With r2SCAN+rVV10, we obtain for the (331) surface of TiVTc2 (Fm-3m) a γ_surf of 3.5 J/m2.
Calculations on RaAuAs(11-20) (P-6m2, #187) with r2SCAN+rVV10 yield a γ_surf of 0.8 J/m2.